{"formula": "(101) face of α-cristobalite SiO2 carrying 4.9 NH2 per nm²", "case": "etch step (*O)Si(OH)3 + H2O(g) → *OH + Si(OH)4(g) (H2O breaking the last Si-O back bond; once the site has reacted with 2 H2O), 1.63 nm² cell", "xc": "r2SCAN+rVV10", "remark": "the surface is metastable, as it has a lower form", "zero-point energy correction to the barrier relative to the adsorbed reactant [eV]": -0.07, "zero-point energy correction to the TS energy with respect to the isolated reactants [eV]": 0.07, "ΔE_ZPE of adsorption into the pre-reaction state [eV]": 0.14, "ZPVE term in ΔEr (sep. reactants → sep. products) [eV]": 0.04}